{"compound": "TlCaO6Cl", "space_group": "P312, trigonal", "method": "LDA", "average electron effective mass [m0]": 0.42}